Relaxed structures from a DFT study of the ligand transfer F* + SiCl3(CH3) → Cl* + SiFCl2(CH3), which hands Cl to a top Si atom (originally bonded to 3 N and 1 F) on β-Si3N4(0001) with 6.0 F and 6.0 NH per nm²

They can include metastable forms and reference structures, such as a clean host or a free molecule. Learned potentials proposed many of the starting structures, and made any amorphous part.

A slab (CCl3F9H30N60Si46), relaxed in r2SCAN+rVV10 with the first 60 atoms held:
149
Lattice="13.1581 0 0 -6.5791 11.3953 0 0 0 25" pbc="T T F"
H 10.907 0.976 6
H 6.859 1.361 6
H 1.971 1.461 6
H 4.328 4.775 6
H 0.28 5.159 6
H 8.55 5.26 6
H -2.251 8.573 6
H 6.859 8.958 6
H 1.971 9.058 6
H 4.546 1.866 6.36
H -0.657 2.727 6.36
H 9.269 3.005 6.359
H -2.033 5.664 6.36
H 5.922 6.525 6.36
H 2.689 6.803 6.359
H 4.546 9.463 6.36
H -0.657 10.323 6.36
H -3.89 10.602 6.359
N 8.772 0 7.197
Si 10.487 0.212 7.197
Si 7.731 1.379 7.197
Si 1.52 2.207 7.197
N -0.203 2.392 7.197
N 4.609 2.426 7.197
N 8.752 2.779 7.197
N 2.193 3.798 7.197
Si 3.908 4.011 7.197
Si 1.152 5.177 7.197
Si 8.099 6.006 7.197
N -1.97 6.225 7.197
N 6.376 6.191 7.197
N 2.173 6.577 7.197
N -4.386 7.597 7.197
Si -2.672 7.809 7.197
Si 7.731 8.975 7.197
Si 1.52 9.804 7.197
N -0.203 9.989 7.197
N 4.609 10.023 7.197
N -4.406 10.375 7.197
N 4.386 0 8.649
N 10.985 1.02 8.649
N 1.97 1.372 8.649
N 6.783 1.406 8.649
Si 5.059 1.591 8.649
Si -1.152 2.42 8.649
Si 9.251 3.586 8.649
N -2.193 3.799 8.649
N 4.406 4.818 8.649
N 0.203 5.205 8.649
N 8.549 5.171 8.649
Si -1.52 5.389 8.649
Si 5.427 6.218 8.649
Si 2.672 7.384 8.649
N 4.386 7.597 8.649
N -2.173 8.617 8.649
N 1.97 8.969 8.649
N 6.782 9.003 8.649
Si 5.059 9.188 8.649
Si -1.152 10.017 8.649
Si -3.908 11.183 8.649
N 8.772 0.001 10.103
Si 10.488 0.202 10.091
Si 7.738 1.385 10.092
Si 1.51 2.212 10.089
N -0.218 2.388 10.103
N 4.622 2.416 10.104
N 8.755 2.794 10.104
N 2.194 3.799 10.103
Si 3.91 4.001 10.093
Si 1.161 5.184 10.092
Si 8.089 6.009 10.092
N -1.96 6.213 10.104
N 6.361 6.186 10.104
N 2.178 6.592 10.105
N -4.386 7.597 10.104
Si -2.67 7.799 10.092
Si 7.739 8.983 10.092
Si 1.51 9.808 10.092
N -0.218 9.986 10.104
N 4.621 10.012 10.105
N -4.402 10.391 10.104
N 10.951 1.028 11.535
N 1.993 1.398 11.531
N 6.791 1.371 11.536
N 4.371 4.828 11.537
N 0.214 5.17 11.535
N 8.576 5.197 11.535
N -2.208 8.625 11.536
N 1.995 8.996 11.536
N 6.794 8.969 11.537
Si 5.075 1.589 11.572
Si -1.162 2.405 11.569
Si 9.244 3.601 11.57
Si -1.502 5.386 11.569
Si 5.418 6.205 11.572
Si 2.665 7.402 11.571
Si 5.078 9.187 11.572
Si -1.163 10.004 11.571
Si -3.916 11.198 11.572
N 4.384 0 11.674
N -2.192 3.797 11.673
N 4.387 7.599 11.676
N -0.14 2.352 12.946
N 4.61 2.499 12.947
N 8.686 2.744 12.944
N 6.441 6.151 12.945
N -1.966 6.295 12.943
N 2.105 6.546 12.946
N -0.142 9.951 12.946
N 4.616 10.102 12.948
N -4.473 10.342 12.948
Si 10.461 0.233 12.979
Si 7.724 1.351 12.981
Si 1.549 2.224 12.971
Si 3.887 4.03 12.983
Si 1.148 5.152 12.98
Si 8.128 6.016 12.981
Si -2.69 7.824 12.98
Si 7.73 8.946 12.981
Si 1.544 9.815 12.981
N 8.77 0.001 13.131
N 2.194 3.802 13.131
N -4.382 7.596 13.134
H 4.627 1.973 13.813
H -0.596 2.647 13.801
H 9.114 3.038 13.813
H -1.928 5.778 13.813
H 5.975 6.383 13.813
H 2.543 6.831 13.813
H 4.617 9.569 13.808
H -0.609 10.19 13.812
H -4.013 10.601 13.815
F 2.056 1.396 14.235
F 10.915 1.081 14.252
F 6.767 1.329 14.255
F 4.345 4.875 14.254
F 0.186 5.121 14.251
F 8.627 5.195 14.254
F -2.218 8.658 14.252
F 6.766 8.914 14.253
F 2.05 8.998 14.253
H 0.079 0.27 15.336
H 6.253 10.339 16.437
Cl -3.523 10.561 16.406
C 6.546 11.389 16.384
H 12.337 0.604 16.83
Si 1.544 0.237 17.289
Cl 2.089 2.202 17.35
Cl -5.201 10.967 19.21

A slab (CCl3F9H30N60Si46), relaxed in r2SCAN+rVV10 with the first 60 atoms held:
149
Lattice="13.1581 0 0 -6.5791 11.3953 0 0 0 25" pbc="T T F"
H 10.907 0.976 6
H 6.859 1.361 6
H 1.971 1.461 6
H 4.328 4.775 6
H 0.28 5.159 6
H 8.55 5.26 6
H -2.251 8.573 6
H 6.859 8.958 6
H 1.971 9.058 6
H 4.546 1.866 6.36
H -0.657 2.727 6.36
H 9.269 3.005 6.359
H -2.033 5.664 6.36
H 5.922 6.525 6.36
H 2.689 6.803 6.359
H 4.546 9.463 6.36
H -0.657 10.323 6.36
H -3.89 10.602 6.359
N 8.772 0 7.197
Si 10.487 0.212 7.197
Si 7.731 1.379 7.197
Si 1.52 2.207 7.197
N -0.203 2.392 7.197
N 4.609 2.426 7.197
N 8.752 2.779 7.197
N 2.193 3.798 7.197
Si 3.908 4.011 7.197
Si 1.152 5.177 7.197
Si 8.099 6.006 7.197
N -1.97 6.225 7.197
N 6.376 6.191 7.197
N 2.173 6.577 7.197
N -4.386 7.597 7.197
Si -2.672 7.809 7.197
Si 7.731 8.975 7.197
Si 1.52 9.804 7.197
N -0.203 9.989 7.197
N 4.609 10.023 7.197
N -4.406 10.375 7.197
N 4.386 0 8.649
N 10.985 1.02 8.649
N 1.97 1.372 8.649
N 6.783 1.406 8.649
Si 5.059 1.591 8.649
Si -1.152 2.42 8.649
Si 9.251 3.586 8.649
N -2.193 3.799 8.649
N 4.406 4.818 8.649
N 0.203 5.205 8.649
N 8.549 5.171 8.649
Si -1.52 5.389 8.649
Si 5.427 6.218 8.649
Si 2.672 7.384 8.649
N 4.386 7.597 8.649
N -2.173 8.617 8.649
N 1.97 8.969 8.649
N 6.782 9.003 8.649
Si 5.059 9.188 8.649
Si -1.152 10.017 8.649
Si -3.908 11.183 8.649
N 8.772 0 10.106
Si 10.488 0.202 10.092
Si 7.738 1.385 10.091
Si 1.511 2.21 10.093
N -0.218 2.385 10.104
N 4.621 2.416 10.104
N 8.755 2.793 10.103
N 2.193 3.798 10.103
Si 3.91 4 10.091
Si 1.16 5.183 10.092
Si 8.089 6.01 10.091
N -1.958 6.215 10.103
N 6.361 6.186 10.104
N 2.175 6.593 10.104
N -4.386 7.597 10.104
Si -2.669 7.8 10.092
Si 7.739 8.983 10.093
Si 1.509 9.807 10.093
N -0.219 9.984 10.105
N 4.622 10.013 10.104
N -4.403 10.392 10.105
N 10.949 1.027 11.537
N 1.995 1.399 11.538
N 6.792 1.374 11.536
N 4.371 4.826 11.533
N 0.214 5.169 11.535
N 8.574 5.197 11.535
N -2.207 8.625 11.537
N 1.992 8.996 11.538
N 6.793 8.969 11.537
Si 5.074 1.591 11.574
Si -1.162 2.405 11.569
Si 9.246 3.603 11.567
Si -1.502 5.384 11.567
Si 5.416 6.204 11.57
Si 2.664 7.401 11.571
Si 5.077 9.185 11.571
Si -1.163 10.005 11.573
Si -3.914 11.199 11.573
N 4.386 0.002 11.674
N -2.192 3.797 11.667
N 4.385 7.597 11.674
N -0.142 2.354 12.945
N 4.611 2.503 12.949
N 8.692 2.745 12.942
N 6.439 6.151 12.943
N -1.971 6.291 12.94
N 2.104 6.544 12.945
N -0.143 9.957 12.948
N 4.611 10.096 12.946
N -4.469 10.342 12.948
Si 10.465 0.229 12.981
Si 7.732 1.354 12.974
Si 1.545 2.219 12.983
Si 3.884 4.032 12.98
Si 1.146 5.149 12.981
Si 8.126 6.016 12.98
Si -2.693 7.82 12.978
Si 7.729 8.948 12.982
Si 1.542 9.815 12.982
N 8.772 0.001 13.138
N 2.192 3.8 13.134
N -4.386 7.596 13.131
H 4.602 1.971 13.813
H -0.608 2.593 13.811
H 9.12 3.037 13.812
H -1.933 5.773 13.809
H 5.973 6.392 13.809
H 2.553 6.821 13.809
H 4.635 9.57 13.811
H -0.606 10.227 13.809
H -4.041 10.64 13.818
F 4.334 4.906 14.236
F 10.924 1.069 14.257
F 6.783 1.344 14.258
F 2.038 1.401 14.258
F 0.185 5.126 14.253
F 8.622 5.195 14.254
F -2.223 8.639 14.259
F 6.768 8.922 14.255
F 2.045 8.999 14.257
Cl -2.089 11.087 15.949
H 7.582 0.896 16.549
Cl 4.867 2.918 16.569
Si 5.264 1.049 17.276
C 7.064 0.775 17.501
H 0.662 11.162 17.876
H 7.463 1.492 18.219
Cl 4.272 0.807 19.04

A slab (CCl3F9H30N60Si46), relaxed in r2SCAN+rVV10 with the first 60 atoms held:
149
Lattice="13.1581 0 0 -6.5791 11.3953 0 0 0 25" pbc="T T F"
H 10.907 0.976 6
H 6.859 1.361 6
H 1.971 1.461 6
H 4.328 4.775 6
H 0.28 5.159 6
H 8.55 5.26 6
H -2.251 8.573 6
H 6.859 8.958 6
H 1.971 9.058 6
H 4.546 1.866 6.36
H -0.657 2.727 6.36
H 9.269 3.005 6.359
H -2.033 5.664 6.36
H 5.922 6.525 6.36
H 2.689 6.803 6.359
H 4.546 9.463 6.36
H -0.657 10.323 6.36
H -3.89 10.602 6.359
N 8.772 0 7.197
Si 10.487 0.212 7.197
Si 7.731 1.379 7.197
Si 1.52 2.207 7.197
N -0.203 2.392 7.197
N 4.609 2.426 7.197
N 8.752 2.779 7.197
N 2.193 3.798 7.197
Si 3.908 4.011 7.197
Si 1.152 5.177 7.197
Si 8.099 6.006 7.197
N -1.97 6.225 7.197
N 6.376 6.191 7.197
N 2.173 6.577 7.197
N -4.386 7.597 7.197
Si -2.672 7.809 7.197
Si 7.731 8.975 7.197
Si 1.52 9.804 7.197
N -0.203 9.989 7.197
N 4.609 10.023 7.197
N -4.406 10.375 7.197
N 4.386 0 8.649
N 10.985 1.02 8.649
N 1.97 1.372 8.649
N 6.783 1.406 8.649
Si 5.059 1.591 8.649
Si -1.152 2.42 8.649
Si 9.251 3.586 8.649
N -2.193 3.799 8.649
N 4.406 4.818 8.649
N 0.203 5.205 8.649
N 8.549 5.171 8.649
Si -1.52 5.389 8.649
Si 5.427 6.218 8.649
Si 2.672 7.384 8.649
N 4.386 7.597 8.649
N -2.173 8.617 8.649
N 1.97 8.969 8.649
N 6.782 9.003 8.649
Si 5.059 9.188 8.649
Si -1.152 10.017 8.649
Si -3.908 11.183 8.649
N 8.772 0 10.103
Si 10.488 0.202 10.092
Si 7.739 1.385 10.092
Si 1.51 2.211 10.09
N -0.218 2.389 10.104
N 4.622 2.417 10.104
N 8.754 2.795 10.104
N 2.193 3.799 10.104
Si 3.91 4.001 10.091
Si 1.16 5.184 10.092
Si 8.089 6.009 10.092
N -1.959 6.214 10.104
N 6.361 6.185 10.104
N 2.177 6.592 10.104
N -4.386 7.597 10.103
Si -2.67 7.799 10.092
Si 7.739 8.982 10.092
Si 1.51 9.808 10.092
N -0.218 9.985 10.104
N 4.62 10.013 10.104
N -4.402 10.39 10.104
N 10.947 1.03 11.534
N 1.999 1.399 11.531
N 6.792 1.371 11.535
N 4.371 4.829 11.534
N 0.213 5.169 11.537
N 8.574 5.197 11.536
N -2.209 8.625 11.536
N 1.995 8.995 11.536
N 6.793 8.968 11.536
Si 5.077 1.588 11.57
Si -1.162 2.406 11.572
Si 9.243 3.601 11.571
Si -1.504 5.387 11.571
Si 5.418 6.206 11.57
Si 2.666 7.401 11.57
Si 5.077 9.188 11.571
Si -1.162 10.002 11.571
Si -3.914 11.198 11.571
N 4.386 0 11.673
N -2.194 3.798 11.674
N 4.387 7.598 11.673
N -0.138 2.349 12.944
N 4.614 2.501 12.944
N 8.685 2.744 12.945
N 6.438 6.15 12.946
N -1.966 6.299 12.947
N 2.109 6.543 12.945
N -0.141 9.947 12.946
N 4.614 10.101 12.945
N -4.474 10.344 12.947
Si 10.461 0.232 12.979
Si 7.725 1.35 12.981
Si 1.547 2.218 12.973
Si 3.888 4.029 12.976
Si 1.148 5.15 12.98
Si 8.126 6.016 12.981
Si -2.694 7.827 12.982
Si 7.727 8.948 12.982
Si 1.546 9.814 12.981
N 8.77 -0.001 13.131
N 2.194 3.799 13.132
N -4.386 7.598 13.133
H 4.64 1.977 13.811
H -0.599 2.555 13.823
H 9.125 3.028 13.812
H -1.943 5.774 13.812
H 5.975 6.403 13.81
H 2.542 6.835 13.812
H 4.659 9.586 13.816
H -0.608 10.182 13.813
H -4.045 10.636 13.817
F 10.914 1.08 14.249
F 2.068 1.405 14.243
F 6.765 1.326 14.253
F 4.342 4.866 14.257
F 0.198 5.128 14.262
F 8.626 5.197 14.254
F -2.233 8.669 14.255
F 6.764 8.922 14.252
F 2.046 8.994 14.254
H 2.426 3.706 15.808
Cl -0.269 1.839 16.564
C 2.207 3.833 16.869
H 1.508 4.663 16.981
Cl 2.748 0.717 17.366
H 3.132 4.073 17.396
Si 1.466 2.297 17.546
Cl 1.02 2.52 19.524
